DFT results

reaction Ti(C6H6)2(g) + 3/2 N2H4(g) → TiN(s) + 2 C6H6(g) + 2 NH3(g) | optB88-vdW//rev-vdW-DF2 (remark: this method missed its lab check, putting depositions too far uphill) | electronic reaction energy -5.88 eV | reaction free energy with each gas at 1 bar (200 °C) -6.88 eV | reaction free energy with each gas at 1 bar (300 °C) -7.07 eV | reaction free energy with each gas at 1 bar (400 °C) -7.26 eV